Calculated properties

DFT-r2SCAN gives Pt2La2Ca in P4/mbm, no. 127 a calculated band gap Eg of 0.0 eV.
DFT-HSE06 gives ScCe2Rb3Te6 in C2/m, no. 12 a calculated band gap Eg of 2.0 eV.
DFT-HSE06 predicts that ZnSeO3 in Pbca, no. 61 has a calculated band gap Eg of 5.8 eV.
DFT-HSE06 gives SrAlTaO5 in C2/c a calculated band gap Eg of 5.5 eV.